Simulation summary

## Ti at the Σ3 (111)[1-10] symmetric tilt grain boundary of bcc W, W-site substitution at the loosest site, GB area per solute 0.70 nm²
DFT (r2SCAN) results
remark: this method missed its lab check
E_seg vs. substitutional solute in bulk W (E_seg < 0: segregation favored): 0.07 eV